* glassy Al2SiO5, reaction Al-O + NH3 → Al-NH2 + H-O of one molecule with one Al-O bond, lowest found in a search over such bonds: PBE0-D3(BJ) on r²SCAN+rVV10 geometries (remark: the same calculation in r2SCAN+rVV10 missed its lab check on reaction energies; a learned potential made the glass; the search is unsure in glasses with a metal; the attacked bond doesn't fully break) ΔEr with respect to the isolated gas molecule and the empty glass host (exothermic if < 0) -1.28 eV
* gas-phase dissociation MnCp(CO)(PF3)⁺ → Mn(CO)(PF3) + Cp⁺: ωB97M-V//ωB97X-D3(BJ) (remark: not checked against measurements; a ground state's spin is unsure) D(0 K) 5.69 eV
* α-GaN, Be–Ca defect pair (Be_i–Ca_Ga), charge +1, C1 but nearly Cs symmetry, local vibrational mode: the 8th highest of 9 found about its light atoms, in a phonon gap: r²SCAN (remark: its lab check passed, but had no case like this; further local modes may be missing) ν_harm 482 cm-1
* C on O's site with added H near the interface of amorphous Al2O3 on amorphous InGaZnO4, 3.5 Å into the amorphous InGaZnO4 from interface 2: HISS (remark: one site in one model; a metastable level in HSE06; the glass itself may hold the carrier; includes a wider rearrangement of the stack; an unsure charge correction; the same calculation in HSE06 missed its lab check) +3/+2 trap level above the valence band edge of amorphous InGaZnO4 3.41 eV, +2/+1 trap level above the valence band edge of amorphous InGaZnO4 2.67 eV
* wurtzite GaN with Be on 12.5% of the cation sites and Ti on 12.5% of the cation sites, stress-free, one quasi-random Ga36Be6Ti6N48 cell, uniform polarization reversal through the layered hexagonal structure: r²SCAN+rVV10 volume per cation site at the transition state 21.54 Å3, c/a at the transition state 1.432, calculated band-gap energy (at the transition state) 1.53 eV
* Sn4Ni3 in C2/m, (010) top surface, current in that plane and perpendicular to [001], single crystal with fully diffuse surfaces: r²SCAN + a Boltzmann size-effect model (remark: not checked against measurements; its bulk resistivity comes from a calculation that missed its lab check) resistivity at 295 K for a film thickness of 5 nm 55.7 μΩ cm, resistivity at 295 K for a film thickness of 10 nm 40.6 μΩ cm, resistivity at 295 K for a film thickness of 20 nm 31.9 μΩ cm
* gas-phase reaction PtF6 + CH3SH → Pt(CH3S)F5 + HF: ωB97X-D3(BJ) length of the newly formed H–F bond in the second product 0.93 Å, Mayer bond order (MBO) of the newly formed H–F bond in the second product 0.97
* amorphous In-Zn-O with In:Zn = 2:1, In atom (bonded to 5 O; 3.60 Å from the defect) at an O vacancy (charge +2; the missing O was bonded to 3 In; nearest metals In at 2.3 Å, In at 2.3 Å, In at 2.4 Å, Zn at 3.1 Å and In at 3.6 Å): LAK on r²SCAN geometries (remark: such values missed their lab check, which had only other elements; a learned potential made the glass) ¹¹⁵In C_Q 230 MHz
* Ta in Im-3m, N trapped at a vacancy, vacancies in equilibrium, under 1 bar each of NH3 and H2, if no compound forms: r²SCAN+rVV10 on rescaled r²SCAN geometries (remark: not checked against measurements) log10 of the nitrogen solubility (atoms per host atom) at 100 °C -3.5
* bare Ir(111) surface, O atom (in CO; bonded to C) of the adsorbed product of the step Ni(CO)4 → Ni(CO)3* + CO*, coverage 0.98 per nm²: r²SCAN ΔSCF on r²SCAN+rVV10 geometries (remark: not checked against measurements; the product may have lower forms) O 1s binding energy shift relative to O bonded to C in gas-phase Ni(CO)4 (work function of the adsorbate-free surface added) -2.64 eV, O 1s BE shift, initial-state part (adsorbate-free surface WF added, reference: O bonded to C in gas-phase Ni(CO)4) -0.02 eV, electronic relaxation part of the work-function-corrected oxygen 1s XPS shift vs. O attached to C in Ni(CO)4 vapour (Φ of the adsorbate-free surface added) -2.62 eV
* clean C54-TiSi2(001), N atom (in C9H17N2Zr; bonded to 2 C and Zr, and to Ti of the surface) of reacted ZrCp(NMe2)3 (split into C9H17N2Zr (on Si and Ti) and C2H6N (on Ti)), coverage 0.64 per nm²: PBEsol ΔSCF on r²SCAN+rVV10 geometries (remark: not checked against measurements; the thin slab distorts; the surface is metastable, as it has a lower form; other products may be lower) core-level N 1s binding-energy shift (relative to N bonded to 2 C and Zr in gaseous ZrCp(NMe2)3, a mean over 3 such atoms, after adding the adsorbate-free surface's work function) -0.61 eV
* the reaction SiFI2* → SiI2* + F* on Si/Ti-terminated Ti5Si3(0001): rev-vdW-DF2 (remark: not checked against measurements; the program warned about an electronic state) reaction energy for separately adsorbed reactants and products -1.24 eV
* Ge silicate Ge-O scission by H2O2(aq) (cluster model GeF3-OSi(OH)3, no O-O scission), 3 further explicit waters, etchant at 1 mol/L, associative path: ωB97M-V/C-PCM//B3LYP-D4 (remark: this method missed its lab check; the change with temperature is unreliable; counts from a minimum that may not be reached) log10 of the pseudo-first-order Eyring rate constant per bond in s⁻¹ at 80 °C and 1 mol/L etchant 5.6
* h-BN in P63/mmc, C on B's site next to Mg on B's site, at the measured lattice, charge -1, spin 1/2, about C1 symmetry, nucleus: B with 3 N at 1.40 to 1.49 Å, 2.46 Å from the atom with the most spin: r²SCAN on HSE06 geometries (remark: this charge is never the stable one) ¹¹B nuclear quadrupole coupling eQV_zz/h 2.94 MHz, Voronoi spin population of the atom 0.113 electrons
* In-Ga-Zn oxide (amorphous, 1:3:6 metal atomic ratio), Zn atom (with a share of the trapped electrons; neighbours O at 1.90, 2.05 and 2.19 Å; nearest metal Zn at 2.41 Å; 4.21 Å from the defect) at interstitial H (charge -1; as a hydroxyl; nearest metals Zn at 2.6 Å, Zn at 2.6 Å, Zn at 2.6 Å, Ga at 2.6 Å and Zn at 2.8 Å): r²SCAN (remark: a learned potential made the glass; it may ionize in a larger cell; metals trap two of the electrons, and in HSE06 such forms are almost never as stable as charge +1; includes a lasting rearrangement of the glass) number of s electrons gained within the atom's sphere on introducing the defect 0.07
* α-cristobalite SiO2(101) with 4.9 single silanols per nm², reaction Ni(CO)4 → Ni(CO)3* + CO (neutral ligand's displacement), 1.63 nm² cell: transition-state theory on rev-vdW-DF2//r²SCAN+rVV10 (remark: not checked against measurements) log10 of the surface reaction rate constant in s⁻¹, starting from the adsorbed state, at 300 °C 3.8, log10 of the surface reaction rate constant in s⁻¹, starting from the adsorbed state, at 400 °C 5.3
* Ge dangling bond with two Ge and one Si back-bond near the SiO2/Si0.25Ge0.75(001) interface, the Si0.25Ge0.75 relaxed, 0.5 Å into the Si0.25Ge0.75 from interface 2, total charge 0, reaction: Ge• + HCl → Ge-Cl + H: RPBE (remark: one path at one site in one model; the released atom ends up bonded, not free; more than one step, with one saddle converged; not checked against measurements) transition-state energy relative to the isolated neutral dangling bond and gas-phase HCl 1.55 eV
* pristine rutile GeO2(110) after substitution of 2 F for each of 2.8 O/nm², removal of one surface atom as GeF4(g), 1.07 nm² cell: RPBE//r²SCAN+rVV10 (remark: not checked against measurements; an upper bound; sensitive to the slab's thickness) minimum removal energy over the sites sampled, any ligands coming from the surface 1.53 eV
* amorphous In-Ga oxide (In:Ga = 2:1), In atom (bonded to 5 O; 3.93 Å from the defect) at an O vacancy holding one H (charge -1; as H on metal; the missing O was bonded to 2 In and 1 Ga; nearest metals Ga at 1.8 Å, In at 2.0 Å, In at 2.4 Å, In at 3.4 Å and In at 3.5 Å): LAK on r²SCAN geometries (remark: such values missed their lab check, which had only other elements; a learned potential made the glass; it may ionize in a larger cell; metals trap two of the electrons, and in HSE06 such forms are almost never as stable as charge +1; includes a lasting rearrangement of the glass; the sign means little, as η is near 1) ¹¹⁵In C_Q 103 MHz
* bare Cu2O(111), C atom (bonded to 3 H and N; one of 6 alike) of intact adsorbed HfCp(NMe2)3, coverage 0.81 per nm²: PBEsol ΔSCF on r²SCAN+rVV10 geometries (remark: not checked against measurements; another termination may be more stable; the surface is metastable, as it has a lower form; partly dissociated, with a bond stretched by over 18%) C 1s CLS (reference: C bonded to 3 H and 1 N in CpHf(NMe2)3 gas) -0.55 eV
* gallium vacancy near the heterointerface of pseudomorphic Al0.25Ga0.75N grown on GaN(0001), 6.1 Å into the Al0.25Ga0.75N from interface 2, the N face, (000-1), of GaN against Al0.25Ga0.75N, at a site bonded to 4 N: HISS (remark: one site in one model; shallow levels aren't counted; the defect moves or rebonds away from this site; includes a wider rearrangement of the stack; a broken-symmetry spin state) stable charge state at the VBM of GaN 4 e, stable charge q at the GaN conduction-band edge Fermi level position -3 e
* gaseous MnMe(CO)4, name: tetracarbonyl(methyl)manganese: binary-encounter-Bethe (BEB) theory on G0W0 levels//ωB97X-D3(BJ) (remark: not checked against measurements) σ_ion (total, electron impact, 70 eV) 18.9 Å², σ_ion (total, electron impact, 100 eV) 19.3 Å², σ_ion (total, electron impact, 200 eV) 16.5 Å², σ_ion (total, electron impact, 500 eV) 10.4 Å², σ_ion (total, electron impact, 1000 eV) 6.49 Å²
* N adsorbed on clean Rh(111), coverage 1.3 nm⁻², 0.75 nm² cell: rev-vdW-DF2//r²SCAN+rVV10 (remark: its electronic state is in doubt; r2SCAN+rVV10 missed its lab check on level shifts; r2SCAN+rVV10's magnetism here may be an artefact) WF 5.54 eV, ΔΦ relative to the unmodified surface 0.10 eV
* In-Ga-Zn oxide (amorphous, 2:3:1 metal atomic ratio), O atom (bonded to 2 Ga and 1 Zn; 3.93 Å from the defect) at interstitial H (charge -1; as a hydroxyl; nearest metals Ga at 2.6 Å, Ga at 2.6 Å, Ga at 2.8 Å, Ga at 3.4 Å and Zn at 3.4 Å): HSE06 on r²SCAN geometries (remark: such values missed their lab check; a learned potential made the glass; it may ionize in a larger cell; metals trap two of the electrons, and in HSE06 such forms are almost never as stable as charge +1; the sign means little, as η is near 1) electric quadrupole coupling constant C_Q of the O-17 nucleus 4.48 MHz
* wurtzite ZnO, P substitutional on O, net spin 1 μB at charge +4 and 0 μB at charge +3: HSE06 + one-dimensional multiphonon theory (remark: it has rearranged away from the named sites; one charge is never the lowest (negative U); the same atoms are lower as another defect; an unsure charge correction; one vibration describes it poorly; from an extrapolated curve; near or past the s-wave limit, so it only shows fast capture; depends on where the coupling is taken; such values missed their lab check badly, and real capture can be far faster) direct multiphonon-emission cross section for conduction-band electron capture at 450 K, q = +4 7.3e-14 cm²
* amorphous Ga-Zn-O with Ga:Zn = 1:2, O atom (neighbours Ga at 1.87 Å (which has 4 O), Ga at 1.89 Å (4 O), Zn at 2.08 Å (4 O), Zn at 2.10 Å (4 O)), defect-free, quenched sample 7, 1 eV broadening, energy scale calibrated to ZnO's measured peak: LAK with a full core hole on r²SCAN geometries (remark: not checked against measurements; a learned potential made the glass) O K-edge absorption cross section at the 1st of 3 peaks 1.17 Mb, cross section at the 2nd of 3 maxima in the O K-edge NEXAFS 1.21 Mb, photoabsorption cross-section σ at the 3rd of 3 O K-edge peaks 0.34 Mb
* m-HfO2, Y–Nb defect pair (Y_Hf–Nb_Hf), charge -1, spin 1/2, about C1 symmetry, nucleus: Nb with 7 O at 2.00 to 2.26 Å, part of the defect and with the most spin: HSE (remark: transition-metal guests' couplings missed their lab check; much of the isotropic part may be the PAW potential's error; the PAW potential put a test molecule's isotropic part far off; the orbital term is left out, and may be large) A_iso(⁹³Nb) -254 MHz
* reaction Cu(dmap)2* + H* → Cu(dmap)* + Hdmap* on Al/Cu-terminated η2-CuAl(001) (axes b < c < a), Hdmap: 1-dimethylamino-2-propanol, dmap: 1-dimethylamino-2-propoxide: RPBE//rev-vdW-DF2 activation energy relative to the separately adsorbed reactants 1.50 eV
* hydroxylated bixbyite In2O3(111) with 3.4 bridging OH/nm², reaction O-H* + (O)2InMe* → (O)3In* + CH4 (later ligand exchange; following O-H* + InMe3 → O-InMe2* + CH4 and then O-H* + O-InMe2* → (O)2InMe* + CH4; the grafted In is bonded to three O of the surface), 1.78 nm² cell: RPBE//r²SCAN+rVV10 (remark: not checked against measurements) ΔE_rxn (separated products, best site found) 2.33 eV
* Pd in Fm-3m, bound vacancy–fluorine pair, vacancies in equilibrium, under 1 bar of F2, if no compound forms: PBEsol on rescaled r²SCAN geometries (remark: not checked against measurements; run without spin, though r2SCAN would give the crystal moments) log10 of the fluorine solubility (atoms per host atom) at 100 °C -7.3, log10 of the fluorine solubility (atoms per host atom) at 400 °C -4.9, log10 of the fluorine solubility (atoms per host atom) at 800 °C -3.6
* amorphous Ga-Zn-O with Ga:Zn = 1:5, O atom (bonded to 1 Ga and 2 Zn; 2.72 Å from the defect) at an O vacancy holding one H (charge -1; as H on metal; the missing O was bonded to 2 Ga and 1 Zn; nearest metals Ga at 1.4 Å, Ga at 1.6 Å, Zn at 1.7 Å, Zn at 3.2 Å and Zn at 3.3 Å): r²SCAN (remark: such values missed their lab check; a learned potential made the glass; it may ionize in a larger cell; metals trap two of the electrons, and in HSE06 such forms are almost never as stable as charge +1; the sign means little, as η is near 1) electric quadrupole coupling constant C_Q of the O-17 nucleus 4.38 MHz, ηQ 0.92
* SiH2CH3 adsorbed on Ru/Si-terminated CsCl-type RuSi(110) precovered with 2.1 tmm per nm², 0.97 nm² cell, tmm: trimethylenemethane: RPBE//rev-vdW-DF2 (remark: the same calculation in rev-vdW-DF2 missed its lab check on clean surfaces) formation energy w.r.t. CH4(g) + SiH4(g) + H2(g) -0.25 eV, weakening of adsorption relative to the clean surface (positive if weaker) 0.18 eV